crystal	space group	theory	remark	heat of formation [eV per atom]
AlZr₅C₂	P6̄m2	vdW-DF2	-	-0.59
RhPt5Ag4	P4/mmm	DFT-LDA	doubtful: it includes the strain energy of another functional's geometry	0.07